DFT results

Crystal & Space group & System & Functional & Remark & Result \\
\hline
MgZn$_4$Se$_3$Te$_2$ & R3m & - & DFT (PBEsol) & - & elastic stiffness coefficient c$_{13}$ 32.75 GPa; elastic stiffness coefficient c$_{33}$ 96.60 GPa; elastic stiffness coefficient c$_{44}$ 17.64 GPa; ν$_{VRH}$ 0.319; longitudinal sound speed in the polycrystalline material 4.050 km s⁻¹; aggregate shear-wave velocity V$_S$ 2.087 km s⁻¹ \\
YRhC$_2$ & Amm2 & under uniaxial strain of -1% in the [010] direction & DFT (r2SCAN) & - & lowest zone-centre optic mode frequency (negative when imaginary) 149.8 cm^-1 \\
ScO$_2$ & P$\bar{1}$ & under uniaxial strain of +2% in the [001] direction & DFT (r2SCAN) & - & electronic density of states near the Fermi level (within about 0.2 eV) 0.310 states/eV per atom; strain energy per atom 1.852 meV per atom; uniaxial tensile stress (negative in compression) 2.713 GPa \\
NiAgCu3 & Imm2 & -3% biaxial strain in the (001) plane & EAM (force field) & - & average volume per atom 13.0 Å^3/atom \\
Sn$_2$Se$_3$Te & P$\bar{6}$m2 & - & r2SCAN+rVV10 & - & ΔH$_f$ -0.12 eV per atom \\
Na5BiF8 & C2/m & - & HSE12s+SOC & - & calculated minimum direct band gap 5.764 eV \\
Ti3Al2 & R-3m & - & DFT (r2SCAN) & - & average volume per atom 16.5 Å^3/atom \\
AuInPd & F$\bar{4}$3m & - & HSE12 & doubtful: the cell and its end members may not have kept one structure & formation energy referenced to the Fm$\bar{3}$m phases of AuIn$_2$ and AuPd$_2$ -289.9 meV per atom \\
TiTaCo$_2$Si$_2$ & Amm2 & ε$_{biax}$ = -1.2% in the (010) plane & MS1 & - & average volume per atom 12.8 Å^3/atom \\
MgHgSn$_2$As$_3$P & P1 & - & hybrid DFT (HSE06) & - & average volume per atom 27.2 Å^3/atom \\
RbScTe$_2$ & P6$_3$/mmc & ε$_{biax}$ = +1.6% in the (0001) plane & PET-OMAD-S (machine-learned potential) & - & strain energy per atom 2.954 meV per atom; mean in-plane stress (negative in compression) 0.884 GPa \\
LiZrPdGa & F-43m & - & PET-OMAD-S (machine-learned potential) & without LO-TO splitting & highest phonon wavenumber at q = 0 (without LO–TO splitting) 391 cm^-1 \\